DFT results

| Formula | Symmetry | Case | Theory | Remark | Result |
|---|---|---|---|---|---|
| trigonal Al₃Cu₂PtZr₃ | P31m | neutral v_Zr, supercell of 27 atoms | r²SCAN | - | N(E) within ~0.4 eV of E_F 0.590 states/eV per atom |
| tetragonal AgTaZr | P4/nmm | (100) facet, film 5.1 angstroms in thickness | PET-OMat-S (machine-learned potential) | - | surface energy 1.72 J/m² |
| tetragonal NbZr₂HfN₄ | P4/mmm | Ti_Zr, 1 out of 8 | optB88-vdW | doubtful: it includes the strain energy of another functional's geometry | substitution energy 0.17 eV |
| monoclinic W₃NbSSe₇ | Pm | neutral v_W (site 3 of 3), supercell of 24 atoms | r²SCAN | - | N(E) within ~0.4 eV of E_F 0.396 states/eV per atom |
| rhombohedral Al₈C₃N₄ | R3̄m | Sn_Al (next to 1 C and 3 N), 1 out of 24 | GGA-PBEsol | doubtful | substitution energy 2.67 eV |
| GeSbTe₃ | - | P_Sb in a sheet, 1 out of 8 | r²SCAN | - | electron work function 4.97 eV |
| orthorhombic Hf₂K₂Br₅Cl | Amm2 | - | MACE-MPA-0 (machine-learned potential) | - | formation enthalpy -1.38 eV per atom |
| tetragonal Al₃Fe₄Ta | P4/mmm | (110) facet, film 4.1 angstroms in thickness | r²SCAN | - | N(E) within ~0.2 eV of E_F 0.512 states/eV per atom; largest local magnetic moment (spin contribution) 2.777 Bohr magnetons |
| orthorhombic Cd₂SSe | Pmmn | (001) facet, film 7.8 angstroms in thickness | r²SCAN+rVV10 | - | ionisation energy 5.21 eV |
| tetragonal CdNaPS₄ | I4̄ | (100) facet, film 12.8 angstroms in thickness | LDA | - | electron affinity (EA) 3.46 eV |
| orthorhombic In₂AgAu₂ | Pmmn | - | WC | doubtful: it includes the strain energy of another functional's geometry | formation enthalpy -0.12 eV per atom |
| rhombohedral Mo₂Ta₅ | R3̄m | - | r²SCAN | - | N(E) within ~0.2 eV of E_F 0.934 states/eV per atom |
| orthorhombic NaFrS | Cmcm | - | DD-PBE0 | - | calculated energy band gap 2.80 eV |
| rhombohedral NiBa₂P | R3m | (112̄0) facet, film 4.1 angstroms in thickness | PBEsol+DMFT | - | largest persistent d-electron local moment in the paramagnet 0.048 Bohr magnetons; largest instantaneous d-shell moment m_inst 0.867 Bohr magnetons; mass enhancement m*/m 1.031 |
| rocksalt thulium arsenide | Fm3̄m | (110) facet, film 6.1 angstroms in thickness | GGA-PBEsol | - | surface energy 1.26 J/m² |
| orthorhombic Sn₂PtPd₂ | Cmc2₁ | - | GGA-PBEsol | - | K_0 139 GPa |
| Sc8C3Se3O | R-3m | P substituting for C, 1 in 6 | HSE | - | N(E) within ~0.4 eV of E_F 0.284 states/eV per atom |
| tetragonal Ag₅Pt | P4/mmm | (110) facet, film 8.0 angstroms in thickness | rMS-RPBEl | doubtful: it includes the strain energy of another functional's geometry | surface energy 1.01 J/m² |
| trigonal SnSi₁₁ | P31m | - | HSE | - | calculated max. energy gap near E_F 0.890 eV; calculated HOMO-LUMO energy gap ΔE_HL 0.890 eV |
| cubic RuV₁₅ | Pm3̄m | neutral Va_V (site 2 of 4), supercell of 32 atoms | HISS | - | N(E) within ~0.4 eV of E_F 0.956 states/eV per atom |
| tetragonal Rb₂TeO₂F₄ | I4/m | - | SevenNet-l3i5 (machine-learned potential) | - | formation enthalpy -2.11 eV per atom |
| PdIn | Pm-3m | Ti substituting for In, 1 in 16 | HSE | - | substitution energy 0.23 eV |
| B1 strontium oxide | - | Ag_Sr, 1 out of 16 | AM05 | doubtful | net spin magnetisation per cell 1 Bohr magnetons; largest local magnetic moment (spin contribution) 0.222 Bohr magnetons |
| CoNi | - | (001) film, about 8 Å thick ({10-11} on the underlying hexagonal axes), with Mn for the outermost Co | GGA-PBEsol | - | electron work function 4.97 eV |